First-principles data

one Al atom on free-standing pristine graphene, at 4% biaxial tension, where it lands / r²SCAN+rVV10 (remark: the spin state depends on the k-mesh) / Hirshfeld magnetic moment of Al: 0.00 Bohr magnetons / net spin magnetization: 0 Bohr magnetons